r²SCAN gives anion-substituted WZ Al0.67Sc0.33N ([As] = 2.08% of anions) (zero pressure, one Al32Sc16N47As SQS) (remark: the same calculation in r2SCAN+rVV10 missed its lab check) an electronic dielectric constant in the basal plane of 5.08 and an εzz^∞ (z ∥ c) of 5.37.
DFT-LDA gives wurtzite AlN with Sc on 41.7% of the cation sites ((0001) film at -2% biaxial strain, one quasi-random Al28Sc20N48 cell) (remark: the same calculation in r2SCAN+rVV10 missed its lab check) an electronic dielectric constant in the basal plane of 5.54 and an εzz^∞ (z ∥ c) of 5.82.
r²SCAN predicts that (Mg, Ti)-codoped w-AlN with Mg on 16.7% and Ti on 16.7% of cation sites ((0001) thin film under +1% biaxial strain, one quasirandom Al32Mg8Ti8N48 supercell) (remark: the same calculation in r2SCAN+rVV10 missed its lab check) has an electronic dielectric constant in the basal plane of 4.95 and an εzz^∞ (z ∥ c) of 5.27.
GGA-PBEsol predicts that wurtzite Al0.75Sc0.25N doped with 16.7% Ga on the cation sites ((0001) thin film under +2% biaxial strain, one quasirandom Al28Sc12Ga8N48 supercell) (remark: the same calculation in r2SCAN+rVV10 missed its lab check) has an electronic dielectric constant in the basal plane of 5.46 and an εzz^∞ (z ∥ c) of 5.74.